| crystal | system | functional | remark | rms width of the whole ESR spectrum from In, Ga and H hyperfine coupling [mT] | RMS field spread σB of the whole In, Ga and H EPR hyperfine pattern about its center of gravity (largest single-nucleus contribution excluded) [mT] | spin participation ratio (as a fraction of a cell of about 170 atoms) |
|---|---|---|---|---|---|---|
| a-InGaZnO4 at a low density of 5.24 g/cm³ | interstitial H (charge 0; as H on metal; nearest metals Zn at 1.8 Å, Ga at 3.1 Å, Zn at 3.2 Å, In at 3.2 Å and In at 3.3 Å) | LAK on r2SCAN geometries | not checked against measurements; a learned potential made the glass; this form is never the stable one in HSE06 | 19.4 | 5.3 | 0.027 |